Calculated properties

formula & symmetry & system & theory & remark & m$_{e}$* [m0] \\
\hline
AlGaMgSSe$_{2}$Te & P1 & - & mBJ & doubtful & 0.33 \\
AgCl$_{6}$CuNa$_{4}$ & Cmmm & - & DFT (r2SCAN) & - & 0.40 \\
PtS$_{6}$Sn$_{2}$ & C2/m & 2D sheet, 1 monolayer & r²SCAN+rVV10 & - & 0.75 \\
RaS$_{3}$Sr$_{2}$ & P$\bar{3}$m1 & - & DFT (r2SCAN) & - & 0.44 \\
I$_{4}$NbSe$_{48}$Ta$_{11}$ & P2 & - & DFT (r2SCAN) & - & 0.59 \\
Al$_{6}$As$_{4}$PSb & Cm & - & DFT-LDA & doubtful & 0.32 \\
C$_{8}$N$_{4}$H$_{24}$BrCl & P2$_{1}$ & - & DFT-LDA & - & 1.12 \\
GeTe$_{4}$Ti & Cmc2$_{1}$ & 2D sheet, 1 monolayer & r²SCAN+D3(BJ) & - & 0.65 \\
K$_{5}$Rb$_{3}$Se$_{8}$Th$_{2}$ & P1 & - & DFT (r2SCAN) & - & 0.54 \\
AlGeO$_{3}$ & P$\bar{3}$1m & - & LAK & - & 0.44 \\
S$_{2}$SnZn & Cm & - & r²SCAN+D3(BJ) & - & 0.31 \\
Rb4Mg4Bi3As & I4mm & - & DFT (r2SCAN) & - & 0.11 \\
ClSbTe & P3m1 & - & LDA (VWN) & - & 0.16 \\
INTh & P4/nmm & - & TASK & - & 0.82 \\
Hf$_{3}$N$_{4}$O$_{2}$Zr & Amm2 & - & DFT (PBEsol) & doubtful: it relaxed to a cell whose proportions differ from the given one's by over 8% & 0.31 \\
AgBaS$_{2}$ScSe & Cmcm & - & MS-B86bl & - & 0.94 \\
AsClSe & P3m1 & 2D sheet, 2 ML & DFT-LDA & - & 0.26 \\
Be$_{4}$BiP$_{6}$SbSn$_{4}$ & P1 & - & optB86b-vdW & doubtful: the gap is so narrow that the bands may be inverted & 0.39 \\
PSYZn & R$\bar{3}$m & - & HISS & - & 0.36 \\
CdHgMg$_{2}$Te$_{4}$ & Cm & - & DFT (PBEsol) & - & 0.06 \\
Ga$_{4}$In$_{2}$SSe$_{2}$Te$_{3}$ & Cm & - & rev-vdW-DF2 & - & 0.21 \\
KZrSe$_2$F & P2$_1$/m, No. 11 & - & DFT (PBEsol) & doubtful & 0.70 \\
Na$_{2}$NbSe$_{3}$TaTe & Cm & - & DFT (PBEsol) & doubtful & 0.49 \\
O$_{3}$PdSe & C2/m & 2D sheet, 2 ML & HISS & - & 0.92 \\
Ba$_{3}$Lu$_{2}$O$_{6}$ & I4/mmm & - & r²SCAN+rVV10 & - & 1.13 \\
Ba$_{2}$BiI & R$\bar{3}$m & - & WC & - & 0.38 \\
PbCd2SeTe2 & Cm & - & DFT-LDA & - & 0.30 \\
Al$_{4}$InPSb$_{4}$ & I$\bar{4}$ & - & TASK & - & 0.30 \\
CuI & P$\bar{3}$m1 & 2D sheet, 2 ML & DFT-LDA & - & 0.25 \\
CdMgSe$_{3}$Zn & Imm2 & - & SCAN+rVV10 & - & 0.14 \\
Cl$_{2}$O$_{2}$W & Cc & 2D sheet, 2 ML & r²SCAN+rVV10 & - & 0.52 \\
CaH$_{6}$RuSr & F$\bar{4}$3m & - & rMS-RPBEl & - & 0.75 \\